Simulation summary

The (010) surface of MgCd2ZnO4 (C2/m) (4.7 Å film) was studied in r2SCAN+rVV10 (remark: doubtful: it includes the strain energy of another functional's geometry), where its surface energy γ equals 1.94 J/m2.

Within PBEsol, the (001) FeCo₆Ni₅ surface (Immm, No. 71) (15.5 Å thick layer) is found to have a surface energy γ of 2.79 J/m2.

the (110) Ta₃WMo₂ surface (P4/mmm, No. 123) (9.0 Å thick layer) was studied in EAM (force field), where its surface energy γ equals 2.17 J/m2.

Within r²SCAN, the (100) HfTi₂N surface (Cmmm, No. 65) (11.4 Å thick layer) is found to have a surface energy γ of 2.06 J/m2.

the (110) MgZrIrAl surface (F4̄3m, No. 216) (9.0 Å thick layer) was studied in LDA (remark: doubtful: it includes the strain energy of another functional's geometry), where its surface energy γ equals 1.80 J/m2.

The (110) surface of Mg4Ag5Sn (P4/mmm) (7.2 Å film) was studied in PET-MAD-S 1.6 (machine-learned potential), where its surface energy γ equals 0.83 J/m2.

The (10-10) surface of ZrPd2Sb (P63/mmc) (11.5 Å film) was studied in r²SCAN, where its surface energy γ equals 1.56 J/m2.

the (101) Hf₃Zn₂In surface (P4/mmm, No. 123) (11.7 Å thick layer) was studied in PBEsol, where its surface energy γ equals 1.92 J/m2.

Within PBEsol, the (112̄0) Mo₂CrRuN₄ surface (P3m1, No. 156) (4.2 Å thick layer) is found to have a surface energy γ of 2.41 J/m2.

Within LDA, the (001) surface of Ca4O3F2 (C2/m) (14.3 Å film) (remark: doubtful: it includes the strain energy of another functional's geometry) is found to have a surface energy γ of 0.49 J/m2.

Within r²SCAN, the (001) rutile-type palladium(II) fluoride surface (5.2 Å thick layer) is found to have a surface energy γ of 0.64 J/m2.

the (112̄0) CaScCu₂Ga₂ surface (P3̄m1, No. 164) (8.6 Å thick layer) was studied in r²SCAN, where its surface energy γ equals 1.49 J/m2.